Computed values

| crystal | system | theory | remark | result |
|---|---|---|---|---|
| clean Ru(0001) surface | C atom (bonded to 2 H and 2 C) of intact adsorbed Si(nPr)(OMe)3, surface coverage 0.63 nm⁻² | RPBE ΔSCF on r2SCAN+rVV10 geometries | not checked against measurements | core-level C 1s binding-energy shift (relative to C bonded to 2 H and 2 C in gaseous Si(nPr)(OMe)3, after adding the adsorbate-free surface's work function) -0.76 eV |
| bare alpha-Al₂O₃ (0001) | C atom (bonded to 3 H and F) of intact adsorbed CH3F, surface coverage 0.73 nm⁻² | HSE06 ΔSCF on r2SCAN+rVV10 geometries | not checked against measurements; less sure, as electrons probably drifted into a level that the hole pulls down | C 1s photoelectron binding-energy shift ΔE_b, taking C bonded to 3 H and F in gaseous CH₃F as zero -0.04 eV |
| α-cristobalite SiO₂ (101) with silanol number α_OH = 4.9 nm⁻² (single silanols) | C atom (in C7H11NZr; bonded to 3 H and N; one of 2 alike) of the adsorbed product of the step O-Zr(C5H5)(NMe2)2* + H → O-Zr(C5H5)(NMe2)* + HNMe2 (earlier: ZrCp(NMe2)3 binds at O-H and loses NMe2 as HNMe2), surface coverage 0.61 nm⁻² | HSE06 ΔSCF on r2SCAN+rVV10 geometries | not checked against measurements; the product may have lower forms | C 1s binding energy shift with respect to C bound to 3 H and one N in gas-phase CpZr(NMe2)3 -0.37 eV |
| pristine (001) facet of m-HfO₂ | C atom (in C5HF6O2; bonded to 3 F and C; C-F 1.32 to 1.41 Å, C-C 1.56 Å) of reacted hexafluoroacetylacetone (enol) (split into C5HF6O2 (on Hf and O) and H (on O)), surface coverage 0.95 nm⁻² | HSE06 ΔSCF on r2SCAN+rVV10 geometries | not checked against measurements; the surface is metastable, as it has a lower form; other products may be lower; less sure, as electrons probably drifted into a level that the hole pulls down | C 1s XPS chemical shift vs. gas-phase Hhfac (reference C bound to 3 F and C, heavy-neighbor distances 1.32, 1.34, 1.35 and 1.54 Å) -1.51 eV |
| clean W(110) surface | C atom (in C8H23N4Zr; bonded to H and N, and to 3 W of the surface) of reacted Zr(NMe2)4 (split into C8H23N4Zr (on W) and H (on W)), surface coverage 0.88 nm⁻² | r2SCAN ΔSCF on r2SCAN+rVV10 geometries | not checked against measurements; other products may be lower | core-level C 1s binding-energy shift (relative to C bonded to 3 H and N in gaseous Zr(NMe2)4, a mean over 8 such atoms, after adding the adsorbate-free surface's work function) -1.70 eV; initial-state part of the C 1s shift (relative to C bonded to 3 H and N in gaseous Zr(NMe2)4, a mean over 8 such atoms, after adding the adsorbate-free surface's work function) 2.04 eV; final-state (screening) part of the C 1s shift (relative to C bonded to 3 H and N in gaseous Zr(NMe2)4, a mean over 8 such atoms, after adding the adsorbate-free surface's work function) -3.74 eV |
| SiO₂ on the (0001) and (000-1) surfaces of 4H-SiC | C atom (bonded to 1 P at 1.82 Å and 3 Si at 1.89 to 1.98 Å; bonded to the added P; 1.3 Å into the 4H-SiC from the interface at the Si face (0001) of 4H-SiC) at a Si dangling bond (backed by three C) with P in place of the Si (charge +1; spin moment 1 μB; 0.9 Å into the 4H-SiC from the interface at the Si face (0001) of 4H-SiC) in a stack | HSE06 ΔSCF | atoms' shifts narrowly missed their lab check; one small model of the interface; the mean of any spin-split line | C 1s BE shift (reference: mean peak position inside defect-free 4H-SiC) 1.56 eV |
| clean Mo(110) surface | C atom (bonded to H and 2 C, and to Mo of the surface) of intact adsorbed RuCp2, surface coverage 0.89 nm⁻² | PBEsol ΔSCF on r2SCAN+rVV10 geometries | not checked against measurements; partly dissociated, with a bond stretched by over 18% | work-function-corrected C 1s BE shift (adsorbate-free surface Φ added) relative to C bonded to H, 2 C and Ru in gas-phase Ru(C5H5)2 -1.44 eV |